DFT results

Q: What does DFT (r2SCAN) give for Fe13Ge3 (Pm-3m)?
A: The lattice constant a is 5.772 Å, the density is 8.149 g/cm³, the mean distance to the nearest neighbour is 2.477 Å, the shortest distance from Fe to its first shell of neighbours is 2.455 Å and the longest distance from Fe to its first shell of neighbours is 2.544 Å.
Experimentally, it has a = 5.763 Å.

Task: estimate the DFT (r2SCAN) result for hafnium titanium iridium oxide (Hf2TiIrO8) (C2/m, No. 12) ((001)-plane biaxial strain: -4.5%).
Answer: lattice constant a 8.980 Å, lattice constant b 6.014 Å, lattice constant c 4.972 Å, density 8.968 g/cm³, mean distance to the nearest neighbour 1.973 Å and shortest distance from Ir to its first shell of neighbours 1.972 Å